Calculated properties

Calculations on pyrite copper disulfide(210) surface (outermost layer a half layer of S, subsurface a half layer of Cu, a half layer of S and S) with r2SCAN meta-GGA yield a work function of 5.4 eV. Calculations on the (001) surface of NdYbS3 (Cmcm) (ending in NdS over S) with r2SCAN meta-GGA yield a work function of 4.6 eV.